Within DFT (r2SCAN), a Zn atom (bonded to 4 O; 3.85 Å from the defect) at an O vacancy holding one H (charge -1; as H on metal; the missing O was bonded to 2 In and 2 Ga; nearest metals Ga at 1.8 Å, Ga at 2.3 Å, In at 2.5 Å, Zn at 3.4 Å and In at 3.5 Å) in amorphous InGaZnO4 (cooled at 270 K/ps) (remark: such values missed their lab check; a learned potential made the glass; the structure isn't a minimum in HSE06; it may ionize in a larger cell; metals trap two of the electrons, and in HSE06 such forms are almost never as stable as charge +1; includes a lasting rearrangement of the glass) is found to have a ⁶⁷Zn NMR quadrupolar coupling parameter C_Q of 19.4 MHz and a quadrupolar asymmetry parameter η<sub>Q</sub> of 0.65.